crystal	space group	case	theory	result
orthorhombic BaCaHgBi2	#36	-	DFT-PBEsol	atomic volume 33.3 Å³ per atom
YRh2PtB	P2/m	La substituting for Y, 1 in 6	hybrid DFT (HSE06)	near-Fermi-level density of states (DOS, window half-width ≈ 0.4 eV) 0.069 states/eV per atom